Computed values

Crystal, Case, Functional, Remark, Result
zircon-type hafnium silicate, "Zn_Hf center, each chemical potential set to the energy per atom of the pure element", r²SCAN with HSE06 band edges, not checked against measurements, formation energy ΔEf with the Fermi level at the center of the bandgap 7.55 eV; equilibrium charge state for a mid-gap Fermi level -2 e
rutile TiO2 with 1 Ge for Ti in 8 formula units, "stress-free, space group C2/m, the ideal rutile cell's axes a ≤ b, single domain at 0 K and fixed strain", DFT (LDA), the same calculation in r2SCAN+rVV10 missed its lab check; undoped rutile TiO2 comes out much too soft, average total (electronic + ionic) dielectric constant 136; a-axis static dielectric constant 128; total (electronic + ionic) dielectric constant along b 128; static dielectric constant along c 152
"hydroxylated α-Al2O3(0001), with 15.3 bridging OH per nm²", "reaction O-H* + O-AlMeCl* → (O)2AlCl* + CH4 (later ligand exchange; following O-H* + AlMe2Cl → O-AlMeCl* + CH4; the grafted Al is bonded to one O and two OH of the surface), 1.37 nm² cell", rev-vdW-DF2//r²SCAN+rVV10, r2SCAN+rVV10 missed its lab check on barriers, Ea 0.55 eV; activation energy of the reverse reaction starting from the adsorbed products 2.00 eV
the gas-phase dissociative electron attachment e⁻ + InMe2(SMe) → InMe(SMe) + CH3⁻, -, PBE0-D3(BJ)//ωB97X-D3(BJ), not checked against measurements, reaction threshold energy from thermochemistry at 0 K 2.63 eV